Computed values

crystal & case & method & remark & reaction energy (electronic) [eV] & Gibbs reaction energy at 200 °C, all gases at 1 bar each [eV] & Gibbs reaction energy at 300 °C, all gases at 1 bar each [eV] & Gibbs reaction energy at 400 °C, all gases at 1 bar each [eV] \\
\hline
reaction Rh(acac)3(g) + Al(C2H5)3(g) → RhAl(s) + 3 CH3CHO(g) + 6 C2H4(g) + 3 CO(g) & acac: acetylacetonate & RPBE//rev-vdW-DF2 & this method missed its lab check, putting depositions too far uphill & 4.08 & -4.35 & -5.93 & -7.48 \\